When PdSiTi (#62) (relaxed using the r2SCAN functional, b the shortest axis and c the longest) is calculated with r2SCAN + spin-orbit coupling, the ballistic conductance per area (across the (001) plane) is 0.0674 ×10¹⁵ S/m², the ballistic conductance per area (across the (100) plane) is 0.0625 ×10¹⁵ S/m², the ballistic conductance per area (across the (010) plane) is 0.0758 ×10¹⁵ S/m², the ballistic conductance per area (across the (110) plane) is 0.0745 ×10¹⁵ S/m², the ballistic conductance per area (across the (101) plane) is 0.0623 ×10¹⁵ S/m² and the ballistic conductance per area (across the (011) plane) is 0.0744 ×10¹⁵ S/m².

We ran HSE06 on LaAlGe (I41md) (r2SCAN structure) (remark: its Fermi surface is small, so slight doping could change this greatly; this method found a gap on its coarse mesh, which may be false) and found that its ballistic conductance per area (across the (001) plane) is 0.0391 ×10¹⁵ S/m², its ballistic conductance per area (across the (100) plane) is 0.0491 ×10¹⁵ S/m², its ballistic conductance per area (across the (110) plane) is 0.0530 ×10¹⁵ S/m², its ballistic conductance per area (across the (101) plane) is 0.0489 ×10¹⁵ S/m² and its ballistic conductance per area (across the (111) plane) is 0.0527 ×10¹⁵ S/m².

When GeNV$_{3}$ (#63) (structure optimized with r2SCAN, axes chosen so that b > c > a) is calculated with r2SCAN + spin-orbit coupling (remark: a lower, magnetic state may exist), the ballistic conductance per area (across the (001) plane) is 0.622 ×10¹⁵ S/m², the ballistic conductance per area (across the (100) plane) is 0.597 ×10¹⁵ S/m², the ballistic conductance per area (across the (010) plane) is 0.544 ×10¹⁵ S/m², the ballistic conductance per area (across the (110) plane) is 0.598 ×10¹⁵ S/m², the ballistic conductance per area (across the (101) plane) is 0.636 ×10¹⁵ S/m² and the ballistic conductance per area (across the (011) plane) is 0.645 ×10¹⁵ S/m².

When BC$_{3}$Lu$_{3}$ (#63) (r2SCAN-optimized geometry with lattice parameters a < b < c) is calculated with PBEsol, the ballistic conductance per area (across the (001) plane) is 0.171 ×10¹⁵ S/m², the ballistic conductance per area (across the (100) plane) is 0.162 ×10¹⁵ S/m², the ballistic conductance per area (across the (010) plane) is 0.172 ×10¹⁵ S/m², the ballistic conductance per area (across the (110) plane) is 0.177 ×10¹⁵ S/m², the ballistic conductance per area (across the (101) plane) is 0.168 ×10¹⁵ S/m² and the ballistic conductance per area (across the (011) plane) is 0.174 ×10¹⁵ S/m².

When Al$_{5}$W (#182) is calculated with r2SCAN (remark: not checked against measurements), the ballistic conductance per area (across the (0001) plane) is 0.281 ×10¹⁵ S/m², the ballistic conductance per area (across the (10-10) plane) is 0.319 ×10¹⁵ S/m², the ballistic conductance per area (across the (11-20) plane) is 0.325 ×10¹⁵ S/m², the ballistic conductance per area (across the (10-11) plane) is 0.306 ×10¹⁵ S/m² and the ballistic conductance per area (mean over all planes) is 0.305 ×10¹⁵ S/m².

We ran LAK on gold (geometry optimized at the r²SCAN level) and found that its ballistic conductance per area (across the (001) plane) is 0.870 ×10¹⁵ S/m², its ballistic conductance per area (across the (110) plane) is 0.905 ×10¹⁵ S/m² and its ballistic conductance per area (across the (111) plane) is 0.850 ×10¹⁵ S/m².

When Al$_{3}$La$_{5}$Ni$_{2}$ (#63) (structure optimized with r2SCAN, axes chosen so that a > c > b) is calculated with LAK, the ballistic conductance per area (across the (111) plane) is 0.253 ×10¹⁵ S/m².

When Cu$_{4}$MgY (#216) (geometry optimized at the r²SCAN level) is calculated with r2SCAN, the ballistic conductance per area (across the (001) plane) is 0.528 ×10¹⁵ S/m², the ballistic conductance per area (across the (110) plane) is 0.584 ×10¹⁵ S/m² and the ballistic conductance per area (across the (111) plane) is 0.585 ×10¹⁵ S/m².

We ran LAK on Ga$_{5}$Zr$_{3}$ (#63) (relaxed using the r2SCAN functional, b the shortest axis and c the longest) and found that its ballistic conductance per area (across the (111) plane) is 0.323 ×10¹⁵ S/m².

We ran HSE06 on HfPdGa (P-62c) (r2SCAN structure) and found that its ballistic conductance per area (across the (0001) plane) is 0.268 ×10¹⁵ S/m², its ballistic conductance per area (across the (10-10) plane) is 0.0905 ×10¹⁵ S/m², its ballistic conductance per area (across the (11-20) plane) is 0.0933 ×10¹⁵ S/m² and its ballistic conductance per area (across the (10-11) plane) is 0.194 ×10¹⁵ S/m².

When CaGe$_{2}$Ni (#63) (crystal structure from r2SCAN, cell edges c, a, b in order of increasing length) is calculated with PBEsol, the ballistic conductance per area (across the (001) plane) is 0.679 ×10¹⁵ S/m², the ballistic conductance per area (across the (100) plane) is 0.567 ×10¹⁵ S/m², the ballistic conductance per area (across the (010) plane) is 0.436 ×10¹⁵ S/m², the ballistic conductance per area (across the (110) plane) is 0.567 ×10¹⁵ S/m², the ballistic conductance per area (across the (101) plane) is 0.625 ×10¹⁵ S/m² and the ballistic conductance per area (across the (011) plane) is 0.670 ×10¹⁵ S/m².

When BaMg$_{2}$Si$_{2}$ (#139) (geometry optimized at the r²SCAN level) is calculated with LAK, the ballistic conductance per area (across the (001) plane) is 0.0745 ×10¹⁵ S/m², the ballistic conductance per area (across the (100) plane) is 0.0917 ×10¹⁵ S/m², the ballistic conductance per area (across the (110) plane) is 0.0929 ×10¹⁵ S/m², the ballistic conductance per area (across the (101) plane) is 0.0922 ×10¹⁵ S/m² and the ballistic conductance per area (across the (111) plane) is 0.0925 ×10¹⁵ S/m².

We ran TASK on aluminum diboride (#191) (remark: not checked against measurements) and found that its ballistic conductance per area (across the (0001) plane) is 0.967 ×10¹⁵ S/m², its ballistic conductance per area (across the (10-10) plane) is 0.691 ×10¹⁵ S/m², its ballistic conductance per area (across the (11-20) plane) is 0.660 ×10¹⁵ S/m², its ballistic conductance per area (across the (10-11) plane) is 0.768 ×10¹⁵ S/m² and its ballistic conductance per area (mean over all planes) is 0.767 ×10¹⁵ S/m².

We ran LAK on GaLaPd$_{2}$ (#62) (r2SCAN-relaxed structure, c < b < a) and found that its ballistic conductance per area (across the (001) plane) is 0.286 ×10¹⁵ S/m², its ballistic conductance per area (across the (100) plane) is 0.281 ×10¹⁵ S/m², its ballistic conductance per area (across the (010) plane) is 0.363 ×10¹⁵ S/m², its ballistic conductance per area (across the (110) plane) is 0.333 ×10¹⁵ S/m², its ballistic conductance per area (across the (101) plane) is 0.291 ×10¹⁵ S/m² and its ballistic conductance per area (across the (011) plane) is 0.328 ×10¹⁵ S/m².

We ran HSE06 on BPd$_{3}$ (#62) (crystal structure from r2SCAN, cell edges c, a, b in order of increasing length) and found that its ballistic conductance per area (across the (001) plane) is 0.613 ×10¹⁵ S/m², its ballistic conductance per area (across the (100) plane) is 0.458 ×10¹⁵ S/m², its ballistic conductance per area (across the (010) plane) is 0.606 ×10¹⁵ S/m², its ballistic conductance per area (across the (110) plane) is 0.528 ×10¹⁵ S/m², its ballistic conductance per area (across the (101) plane) is 0.560 ×10¹⁵ S/m² and its ballistic conductance per area (across the (011) plane) is 0.630 ×10¹⁵ S/m².

When Ag$_{2}$Sr (#74) (r2SCAN-optimized geometry with lattice parameters a < b < c) is calculated with r2SCAN, the ballistic conductance per area (across the (111) plane) is 0.425 ×10¹⁵ S/m².

We ran PBEsol on Li$_{4}$Sb$_{4}$Sr$_{3}$ (#71) (r2SCAN-optimized geometry with lattice parameters a < b < c) (remark: without dispersion, so weakly bound layers or chains may lie too far apart) and found that its ballistic conductance per area (across the (001) plane) is 0.0344 ×10¹⁵ S/m², its ballistic conductance per area (across the (100) plane) is 0.0791 ×10¹⁵ S/m², its ballistic conductance per area (across the (010) plane) is 0.119 ×10¹⁵ S/m², its ballistic conductance per area (across the (110) plane) is 0.0983 ×10¹⁵ S/m², its ballistic conductance per area (across the (101) plane) is 0.0772 ×10¹⁵ S/m² and its ballistic conductance per area (across the (011) plane) is 0.109 ×10¹⁵ S/m².

We ran HSE06 on Hf$_{2}$Ni$_{2}$Sn (#127) (remark: not checked against measurements; the lattice has imaginary phonons at 295 K in one or more functionals) and found that its ballistic conductance per area (across the (001) plane) is 0.686 ×10¹⁵ S/m², its ballistic conductance per area (across the (100) plane) is 0.219 ×10¹⁵ S/m², its ballistic conductance per area (across the (110) plane) is 0.213 ×10¹⁵ S/m², its ballistic conductance per area (across the (101) plane) is 0.633 ×10¹⁵ S/m², its ballistic conductance per area (across the (111) plane) is 0.592 ×10¹⁵ S/m² and its ballistic conductance per area (mean over all planes) is 0.418 ×10¹⁵ S/m².

When 1T-CNb$_{2}$S$_{2}$ (geometry optimized at the r²SCAN level) is calculated with PBEsol (remark: without dispersion, so weakly bound layers or chains may lie too far apart), the ballistic conductance per area (across the (0001) plane) is 0.0859 ×10¹⁵ S/m², the ballistic conductance per area (across the (10-10) plane) is 0.450 ×10¹⁵ S/m², the ballistic conductance per area (across the (11-20) plane) is 0.461 ×10¹⁵ S/m² and the ballistic conductance per area (across the (10-11) plane) is 0.431 ×10¹⁵ S/m².

We ran r2SCAN + spin-orbit coupling on CsCl-type LaIn (Pm-3m) (r2SCAN structure) (remark: the lattice has imaginary phonons at 295 K in one or more functionals) and found that its ballistic conductance per area (across the (001) plane) is 0.226 ×10¹⁵ S/m², its ballistic conductance per area (across the (110) plane) is 0.231 ×10¹⁵ S/m² and its ballistic conductance per area (across the (111) plane) is 0.226 ×10¹⁵ S/m².

We ran r2SCAN + spin-orbit coupling on SrMg (Pm-3m) (r2SCAN structure) and found that its ballistic conductance per area (across the (001) plane) is 0.470 ×10¹⁵ S/m², its ballistic conductance per area (across the (110) plane) is 0.535 ×10¹⁵ S/m² and its ballistic conductance per area (across the (111) plane) is 0.567 ×10¹⁵ S/m².

When LuGa3 (Pm-3m) is calculated with TASK (remark: not checked against measurements), the ballistic conductance per area (across the (001) plane) is 0.831 ×10¹⁵ S/m², the ballistic conductance per area (across the (110) plane) is 0.829 ×10¹⁵ S/m², the ballistic conductance per area (across the (111) plane) is 0.814 ×10¹⁵ S/m² and the ballistic conductance per area (mean over all planes) is 0.830 ×10¹⁵ S/m².

When CaZn$_{2}$ (#74) (r2SCAN-optimized geometry with lattice parameters a < b < c) is calculated with HSE06, the ballistic conductance per area (across the (001) plane) is 0.514 ×10¹⁵ S/m², the ballistic conductance per area (across the (100) plane) is 0.540 ×10¹⁵ S/m², the ballistic conductance per area (across the (010) plane) is 0.484 ×10¹⁵ S/m², the ballistic conductance per area (across the (110) plane) is 0.519 ×10¹⁵ S/m², the ballistic conductance per area (across the (101) plane) is 0.533 ×10¹⁵ S/m² and the ballistic conductance per area (across the (011) plane) is 0.503 ×10¹⁵ S/m².

We ran HSE06 on TiOsSi (Ima2) (r2SCAN structure, axes c < a < b) and found that its ballistic conductance per area (across the (001) plane) is 0.114 ×10¹⁵ S/m², its ballistic conductance per area (across the (100) plane) is 0.209 ×10¹⁵ S/m², its ballistic conductance per area (across the (010) plane) is 0.104 ×10¹⁵ S/m², its ballistic conductance per area (across the (110) plane) is 0.199 ×10¹⁵ S/m², its ballistic conductance per area (across the (101) plane) is 0.173 ×10¹⁵ S/m² and its ballistic conductance per area (across the (011) plane) is 0.119 ×10¹⁵ S/m².